DFT results

Crystal; Symmetry; Case; Theory; Remark; Surface energy σ [J m-2]; experiment
(111)-oriented Cu3Au-type PtNi₃ surface; -; d_slab = 8.4 Å; LDA; doubtful: it includes the strain energy of another functional's geometry; 2.65; -
Ta2W2TiC5; I4/mmm; (110) surface, 8.8 Å film; r2SCAN; doubtful: it includes the strain energy of another functional's geometry; 1.41; -
(110)-oriented MnFeB₈ surface; P2/m; d_slab = 5.0 Å; SevenNet-0 (machine-learned potential); -; 1.81; -
(010)-oriented Lu₂InAl₂As surface; Amm2; d_slab = 4.2 Å; PBE+D3; doubtful: it includes the strain energy of another functional's geometry; 1.24; -
(101)-oriented ThCr2Si2-type LaNi₂As₂ surface; -; d_slab = 3.8 Å; PET-OMat-S (machine-learned potential); -; 0.81; -
RbAsF6; R-3; (11-20) surface, 3.8 Å film; r2SCAN; -; 0.13; -
ZrGeO₄ (zirconium germanate); I-4m2; (100) surface, d_slab = 5.8 Å; PBEsol; doubtful: it includes the strain energy of another functional's geometry; 0.84; -
(010)-oriented TiW₂ surface; Cmmm; d_slab = 20.2 Å; rev-vdW-DF2; doubtful: it includes the strain energy of another functional's geometry; 2.98; -
VN (vanadium nitride); F-43m; (110) surface, d_slab = 4.6 Å; MACE-MPA-0 (machine-learned potential); -; 1.22; -
rock-salt BaO; Fm-3m; (001) surface, 8.4 Å film; SevenNet-0 (machine-learned potential); -; 0.32; -
(11-20)-oriented GaAlSb₂ surface; R3m; d_slab = 6.6 Å; PBE; -; 0.52; -
IrPtCoAl3; P4mm; (110) surface, 4.1 Å film; PET-OMat-S (machine-learned potential); -; 1.77; -
(100)-oriented Sc₃Al₂N₅ surface; C2/m; d_slab = 8.8 Å; MACE-MPA-0 (machine-learned potential); -; 2.40; -
(0001)-oriented ilmenite-type magnesium metagermanate surface; R-3; d_slab = 4.6 Å; PBE+rVV10L; doubtful: it includes the strain energy of another functional's geometry; 1.18; -
(11-20)-oriented CdHgAsI surface; R3m; d_slab = 6.9 Å; PBE; -; 0.12; -
β-Ge3N4; P63/m; (0001) surface, 6.2 Å film; PBE+D3; doubtful: it includes the strain energy of another functional's geometry; 2.00; -
(001)-oriented cubic zirconium carbide surface; -; d_slab = 4.7 Å; rVV10; doubtful: it includes the strain energy of another functional's geometry; 1.86; ZrC (Fm-3m): mean surface energy = 0.9 J/m²
Na2LiF3; P-3m1; (10-10) surface, 11.0 Å film; PET-MAD-S 1.6+D3(BJ) (machine-learned potential); -; 1.08; -
Ga4AlSb5; R3m; (11-20) surface, 8.7 Å film; PBE+D3; doubtful: it includes the strain energy of another functional's geometry; 0.64; -
(11-20)-oriented CdMgSSe surface; R3m; d_slab = 6.3 Å; PBE; -; 0.42; -
Cu2Al3; P-3m1; (0001) surface, 15.0 Å film; SevenNet-l3i5 (machine-learned potential); -; 1.24; -
(100)-oriented IrSbTe surface; Pca2₁; d_slab = 9.6 Å; PET-OMat-S (machine-learned potential); -; 0.93; -
(010)-oriented monoclinic yttrium niobate surface; -; d_slab = 10.9 Å; PBE; doubtful: it includes the strain energy of another functional's geometry; 1.06; -
ScNbO4; I41/a; (001) surface, 5.3 Å film; r2SCAN; doubtful: it includes the strain energy of another functional's geometry; 0.86; -
Ni3Ga; Pm-3m; (111) surface, 6.1 Å film; MACE-MPA-0 (machine-learned potential); -; 1.73; -
TiSiC2; R3m; (11-20) surface, 9.5 Å film; PBEsol; -; 2.08; -
(11-20)-oriented rhombohedral cadmium metastannate surface; -; d_slab = 11.0 Å; MACE-MPA-0+D3(BJ) (machine-learned potential); -; 1.41; -
Ti2N2O; Cmc21; (010) surface, 9.0 Å film; MACE-MPA-0 (machine-learned potential); -; 1.22; -
TaNbSb2; Imm2; (100) surface, 5.5 Å film; PBE; doubtful: it includes the strain energy of another functional's geometry; 1.52; -
(001)-oriented rock-salt vanadium carbide surface; Fm-3m; d_slab = 4.1 Å; r2SCAN; -; 1.52; VC (Fm-3m): mean surface energy = 1.35 J/m²
rock-salt YAs; Fm-3m; (001) surface, 11.7 Å film; PBEsol; doubtful: it includes the strain energy of another functional's geometry; 0.79; -
(11-20)-oriented Y₂ScAlO₆ surface; P-6m2; d_slab = 7.0 Å; MACE-MPA-0 (machine-learned potential); -; 0.93; -